Simulation summary

1. amorphous In-Ga oxide (In:Ga = 2:1), O atom (bonded to 4 In; 3.17 Å from the defect) at an O vacancy (charge +2; the missing O was bonded to 3 In and 1 Ga; nearest metals In at 2.1 Å, Ga at 2.1 Å, In at 2.4 Å, In at 2.7 Å and Ga at 3.1 Å): LAK on r2SCAN geometries (remark: such values missed their lab check; a learned potential made the glass) C_Q(¹⁷O) 1.97 MHz
2. reaction ZnBrI(g) + e⁻ → ZnI⁺(g) + Br⁻(g) + e⁻: r2SCAN-D4//ωB97X-D3(BJ) (remark: not checked against measurements) thermodynamic energy threshold E_thr at 0 K 8.96 eV
3. the gas-phase reaction GaEt3(PMe3) → GaEt3 + PMe3: a collision-limit estimate on CCSD(T)//PBE0-D3(BJ) (remark: not checked against measurements) upper-bound log10 k(p→∞) at 200 °C, with k in s⁻¹ 10.0, upper-bound log10 k(p→∞) at 300 °C, with k in s⁻¹ 11.5, upper-bound log10 k(p→∞) at 400 °C, with k in s⁻¹ 12.6
4. amorphous In2O3, In atom (bonded to 6 O; 3.69 Å from the defect) at interstitial H (charge -1; as H on metal; nearest metals In at 1.8 Å, In at 1.9 Å, In at 3.2 Å, In at 3.3 Å and In at 3.4 Å): r2SCAN (remark: not checked against measurements; a learned potential made the glass; usually not the lowest form at this charge; includes a lasting rearrangement of the glass; without the cell's charged background, about 0.2 eV higher per unit of positive charge; with the core hole its sign may differ) initial-state In 1s core-level shift (CLS) from the mean In binding energy in the defect-free film 0.10 eV, change in the atom's initial-state In 1s binding energy on introducing the defect 0.13 eV
5. Al(N(CH3)2)2(CH3) adsorbed on Al-terminated γ-TiAl(110): RPBE//rev-vdW-DF2 (remark: the same calculation in rev-vdW-DF2 missed its lab check on binding energies) ΔG_ads (harmonic approximation, 200 °C, 10 Pa) 0.45 eV, ΔG_ads (harmonic approximation, 300 °C, 10 Pa) 0.78 eV, ΔG_ads (harmonic approximation, 400 °C, 10 Pa) 1.11 eV
6. acid-mediated hydrolysis of the boron–fluorine bond of the [B(OH)2F–F]⁻ ion by H3O⁺ in aqueous medium, dissociative route in 1 M etchant with 3 extra explicit solvent waters: LC-ωPBE-D3(BJ)/SMD//B3LYP-D4 (remark: this method missed its lab check; the change with temperature is unreliable) log₁₀(k_TST/s⁻¹) per bond (80 °C, [etchant] = 1 M) 2.9, log₁₀(k_TST/s⁻¹) per bond (160 °C, [etchant] = 1 M) 3.0
7. ZrO2 [P42/nmc], Na on Zr's site: DD-RSH-CAM charge-state transition level (3+/2+) referenced to the VBM 1.68 eV, charge-state transition level (3+/2+) under the CBM 4.99 eV, charge-state transition level (2+/-) referenced to the VBM 1.95 eV, charge-state transition level (2+/-) under the CBM 4.71 eV, charge-state transition level (-/3-) referenced to the VBM 2.34 eV, charge-state transition level (-/3-) under the CBM 4.33 eV
8. F-terminated monoclinic HfO2(001) (7.6 bridging F/nm²), surface F atom (bonded to 2 Hf, and to Hf of the adsorbate; 0.1 Å above the adsorbate-free surface's top heavy atom) beside intact adsorbed HfCl4, adsorbed at an areal density of 0.95/nm²: r2SCAN ΔSCF on r2SCAN+rVV10 geometries (remark: its lab check passed, but had no case like this; one of several forms of this termination; the surface is metastable, as it has a lower form) F 1s XPS binding energy referred to the vacuum level of the surface before adsorption and calibrated to a single measured peak 691.23 eV
9. amorphous oxide of In and Ga in the atomic ratio 3:1, O atom (bonded to 3 In; to 4 In without the defect; 1.80 Å from the defect) at interstitial H (charge +1; as a hydroxyl; nearest metals In at 2.7 Å, In at 2.8 Å, In at 2.8 Å, In at 3.0 Å and In at 3.0 Å): LAK on r2SCAN geometries (remark: such values missed their lab check; a learned potential made the glass; includes a lasting rearrangement of the glass) C_Q(¹⁷O) 4.41 MHz
10. dissociation of an isolated WF2Cl2 molecule into WF2Cl and Cl⁻ upon capture of a free electron: r2SCAN-D4//ωB97X-D3(BJ) (remark: not checked against measurements) thermodynamic energy threshold E_thr at 0 K 0.30 eV
11. CsCl-structured RuAl(110) on both sides of 7.9 S atoms per square nanometre, sequence from the lowest layer up, close-packed atomic rows parallel to each other: PBEsol + Landauer transport (remark: the same calculation in r2SCAN missed its lab check on sharp joins of pure metals; an idealized interface) area-specific resistance 2.75 fΩ m², 1 − T̄ (T̄ = mean electron transmission probability) 78.9 %, Landauer conductance divided by cross-sectional area 0.2873 ×10¹⁵ S/m²
12. gaseous AlOF, name: fluorooxoaluminium: r2SCAN-D4//ωB97X-D3(BJ) (remark: not checked against measurements) vertical ionization energy 10.50 eV, IP_ad 10.23 eV, vertical electron affinity (VEA) 1.21 eV, EA_ad 1.73 eV, anion vertical detachment energy 2.38 eV